Simulation summary

| Compound | Symmetry | System | Theory | Result |
|---|---|---|---|---|
| intermetallic Hf5MoRu4(110) surface | P4/mmm, #123 | 9.1 Å film | r2SCAN | electronic density of states near the Fermi level (within about 0.2 eV) 0.834 states/eV per atom |
| Ni4Au3 | I4/mmm | (100) surface, 4.1 Å film | r2SCAN | electronic density of states near the Fermi level (within about 0.2 eV) 0.633 states/eV per atom; spin polarization near the Fermi level -50.76 %; largest local magnetic moment (spin contribution) 0.888 μ_B |